DFT results

According to r2SCAN+SOC, Cr5Te6Se2 (C2/m) has an electronic DOS in a window of about ±0.4 eV centered on the Fermi energy of 0.310 states/eV per atom, a largest local magnetic moment (spin contribution) of 3.345 μB and a maximum absolute site-resolved orbital moment m_orb of 0.025 μB.

At the DFT-PBEsol level, a V_In× center in AgZn4In (#216) (24-atom cell, from the pure elements) (remark: doubtful) shows an E_f of 0.07 eV.

At the DFT (LDA) level, a Ge_As center (site 2 of 3) in In5PAs3Sb (#5) (1 in 9) (remark: doubtful: it includes the strain energy of another functional's geometry) shows a substitution energy E_sub of 1.15 eV.

According to DFT-r2SCAN, a Pt_Ni center (next to 12 Ni) in Ni7Sn (#225) (1 in 28) (remark: doubtful) has a substitution energy E_sub of -0.71 eV.

According to r2SCAN+SOC, a V_N× center (2-fold site) in In4Al2N3P3 (#8) (36-atom cell) has an electronic DOS in a window of about ±0.4 eV centered on the Fermi energy of 0.128 states/eV per atom.

According to AM05, a Si_Pd× center in Ti2PdSi2 (#12) (30-atom cell, from the pure elements) (remark: doubtful: it includes the strain energy of another functional's geometry) has an E_f of 1.04 eV.

According to DFT-HSE06, ScTe (#129) has an electronic DOS in a window of about ±0.4 eV centered on the Fermi energy of 0.513 states/eV per atom.

At the DFT-r2SCAN level, a Br_S center (site 4 of 7) in Hf3TaS7Se (#156) (1 in 28) (remark: doubtful: the average over energy may be far from the value at the Fermi level itself, and can even change the other way) shows an electronic DOS in a window of about ±0.4 eV centered on the Fermi energy of 0.149 states/eV per atom.

According to PET-OMat-S (machine-learned potential), a (010) slab of GdNbO4 (#15) (16.5 Å film) has a surface energy of 0.92 J/m^2.

At the DFT-r2SCAN level, NaYO2 (C2/c) shows a unit cell dimension a of 6.621 Å, a b lattice parameter of 13.20 Å and a cell parameter along the c axis of 5.930 Å.

According to DFT-PBEsol, a (100) slab of ordered Mg0.5Hg0.5S (#33) (14.2 Å film) has an ionization potential of 6.05 eV.

At the DFT-r2SCAN level, a (100) slab of In2Ga2AlAs5 (#119) (4.1 Å film) shows an EA of 3.73 eV.

At the optPBE-vdW level, Zr2Mo2C3 (P-1) shows an electronic DOS in a window of about ±0.4 eV centered on the Fermi energy of 0.462 states/eV per atom.

At the EV93 level, BaMnP2Se8 (P-3) shows a magnetic moment of 0.25 Bohr magnetons per atom.

At the DFT-HSE06 level, a (001) slab of SrPdSi (#198) (13.0 Å film) shows a workfunction of 3.20 eV.

According to BEEF-vdW, an Al_Co center in Mg2RuCoSb2 (#15) (1 in 4) (remark: doubtful: it includes the strain energy of another functional's geometry) has a substitution energy E_sub of 0.37 eV.

At the optB88-vdW level, a (110)-oriented slab of Cs2NaScH6 (about 9 Å thick) shows an EA of 2.54 eV.

At the DFT-r2SCAN level, an Al_Zn center in Cu2ZnSnO4 (#25) (1 in 4) (remark: doubtful: it includes the strain energy of another functional's geometry) shows a substitution energy E_sub of -3.03 eV.

At the DFT-r2SCAN level, the (100) surface of ZrTi2GeO8 (Cmm2) (9.7 Å film) shows a calculated direct band gap of 1.700 eV.

At the r2SCAN+rVV10 level, a (11-20) slab of RbKZn2P2 (#164) (8.1 Å film) shows a surface energy of 0.64 J/m^2.

According to DFT-r2SCAN, a (100) slab of D022 VAl3 (#139) (7.5 Å film) has a magnetic moment of 0.20 Bohr magnetons per atom.

According to DFT-PBEsol, the (11-20) surface of RbLiRhF6 (P312) (7.9 Å film) has a magnetic moment of 0.11 Bohr magnetons per atom.

According to LAK, a Na_Cd center in B1 CdO (12.5% Na) has an electronic DOS in a window of about ±0.4 eV centered on the Fermi energy of 0.602 states/eV per atom.

At the PET-OMat-S (machine-learned potential) level, V5Mo2 (#12) shows a softest optical mode frequency at q = 0 (negative if unstable) of 172.8 1/cm.

According to DFT-HSE06, a (001) slab of WMo2Si6 (#69) (13.6 Å film) has an electronic DOS in a window of about ±0.2 eV centered on the Fermi energy of 0.187 states/eV per atom.

At the HISS level, the (100) surface of CdHgZnS3 (P21) (6.0 Å film) shows a calculated band-gap energy of 3.22 eV.

According to SOGGA, SrCa2Ga2 (#139) has an electronic DOS in a window of about ±0.4 eV centered on the Fermi energy of 0.855 states/eV per atom.

According to DFT-r2SCAN, RbLiGeF6 (#149) has an enthalpy of formation of -2.97 eV per atom.

According to WC, a (110) slab of Mg2AuAg (#225) (6.9 Å film) (remark: doubtful) has an electronic DOS in a window of about ±0.2 eV centered on the Fermi energy of 0.403 states/eV per atom.

According to DFT (LDA), a (11-20) slab of CoPt3Ni3 (#160) (6.6 Å film) has an electronic DOS in a window of about ±0.2 eV centered on the Fermi energy of 1.633 states/eV per atom, a spin polarization near EF of -54.09 % and a largest local magnetic moment (spin contribution) of 1.988 μB.

According to SevenNet-l3i5 (machine-learned potential), a (110) slab of beta-PbO2 (#136) (14.1 Å film) has a surface energy of 0.68 J/m^2.

According to vdW-DF3-opt1, an isolated sheet of ZrSHBr (#160) (1 layer) (remark: doubtful) has an ionization potential of 6.85 eV.